Computed values

SOGGA predicts that SnZnY2(001) surface (space group P2_1/m, #11) (film thickness 7.9 Å) (remark: doubtful: it includes the strain energy of another functional's geometry) has a specific surface energy of 1.37 J m⁻².
DFT-r2SCAN predicts that a neutral titanium vacancy (V_Ti) (site 2 of 4) in Al2InTi9 (space group P4/mmm, #123) (24-atom cell, chemical potentials of the pure elements) has a ΔE_f of 2.31 eV.
DFT-r2SCAN predicts that a neutral lanthanum vacancy (V_La) in RuPd3La2Ge4 (space group P-4m2, #115) (30-atom cell, chemical potentials of the pure elements) has a ΔE_f of 4.42 eV.
PET-MAD-S 1.6 (machine-learned potential) predicts that the (100) surface of Nb4Au (space group C2/m) (6.7 Å film) has a specific surface energy of 3.41 J m⁻².
DFT-PBEsol predicts that Pd3Co11 (space group P3m1, #156) has a bulk modulus K of 228 GPa.
DFT-HSE06 gives a nickel atom occupying a manganese lattice site (Ni_Mn) in MnRb2F5 (space group P4/mmm, #123) (substituted fraction x = 1/4) (remark: doubtful) a calculated largest gap near E_F of 0.604 eV.
PBEsol+DMFT gives a neutral V vacancy in VS (space group P-6m2) (36-atom cell) a maximum long-time d-shell magnetic moment in the paramagnetic phase of 0.343 Bohr magnetons and a largest instantaneous d-shell moment m_inst of 1.919 Bohr magnetons.
DFT-PBEsol predicts that neutral iridium on the aluminum site (Ir_Al) (next to 3 Ir) in Al4CuAg2Ir (space group P3m1, #156) (supercell of 32 atoms) has a mean density of states in a window of roughly ±0.4 eV centred on E_F of 0.294 states/eV per atom.
MVS predicts that PtCo2Fe (space group P4mm, #99) has a magnetic moment per atom of 1.78 μB per atom.
rMS-RPBEl predicts that Zn at the B position in InAl2BP4 (space group Amm2) (1/4 substitution) (remark: doubtful: it includes the strain energy of another functional's geometry) has a ΔE_sub of -1.21 eV.
DFT-r2SCAN gives Cu2C3S3 (space group P-1, #2) (remark: doubtful: the average over energy may be far from the value at the Fermi level itself, and can even change the other way) a mean density of states in a window of roughly ±0.4 eV centred on E_F of 0.205 states/eV per atom.
DFT-PBEsol predicts that an arsenic atom occupying a tin lattice site (As_Sn) in Sn2Pd6P (space group P31m, #157) (substituted fraction x = 1/12) has a mean density of states in a window of roughly ±0.4 eV centred on E_F of 0.278 states/eV per atom.
optB88-vdW gives a nickel atom occupying a platinum lattice site (Ni_Pt) in PdPt2 (space group I4/mmm, #139) (substituted fraction x = 1/18) (remark: doubtful) a total magnetic moment per cell of 1.734 Bohr magnetons.
r2SCAN+rVV10 predicts that In2AuNi2(100) surface (space group P4/mbm, #127) (film thickness 10.3 Å) has a specific surface energy of 1.73 J m⁻².
rVV10 predicts that a gallium atom occupying a tantalum lattice site (Ga_Ta) in L12 Co3Ta (substituted fraction x = 1/8) has a mean density of states in a window of roughly ±0.4 eV centred on E_F of 1.262 states/eV per atom.
rev-vdW-DF2 predicts that a neutral zirconium vacancy (V_Zr) in Pd2ZrSi2 (space group Cmc2_1, #36) (30-atom cell, chemical potentials of the pure elements) (remark: doubtful: it includes the strain energy of another functional's geometry) has a ΔE_f of 3.30 eV.
r2SCAN-L predicts that a copper atom occupying a cadmium lattice site (Cu_Cd) (site 1 of 3) in Hg3Cd3MgS7 (space group P1, #1) (substituted fraction x = 1/6) (remark: doubtful: it includes the strain energy of another functional's geometry) has a ΔE_sub of 1.60 eV.
DFT-PBEsol predicts that ZnMg3Cd2S6 (space group Pm, #6) has an average volume per atom of 22.7 Å3/atom.
DFT-r2SCAN gives the (110) surface of Zr3InC (space group C2/m) (8.4 Å film) a nearest-neighbor distance averaged over all atoms of 2.381 angstrom, a vertical distance between the film's topmost and bottommost nuclei of 7.476 angstrom and a minimum distance between any two atoms of 2.203 angstrom.
PBEsol+D3 gives strontium hydride fluoride(101) surface (space group P4/nmm, #129) (film thickness 13.3 Å) a CBM depth below vacuum of 1.84 eV.
PET-MAD-S 1.6 (machine-learned potential) predicts that BiSc3S6(010) surface (space group P2_1/m, #11) (film thickness 3.8 Å) has a specific surface energy of 0.40 J m⁻².
DFT-HSE06 predicts that Ba substituting for Mg in MgC2 (space group P42/mnm) (1 in 8) has a lattice parameter a of 4.080 angstrom, a unit-cell parameter c of 5.149 angstrom, an avg. dopant–NN distance (2 neighbors) of 2.672 angstrom and a change in average atomic volume of 12.20 %.
r2SCAN+D3(BJ) predicts that HfZrTiS2Se4 (space group P-1) has an average volume per atom of 23.3 Å3/atom.
DFT-r2SCAN predicts that Zn2Ni5As(100) surface (space group I4/mmm, #139) (film thickness 3.6 Å) has a specific surface energy of 1.75 J m⁻².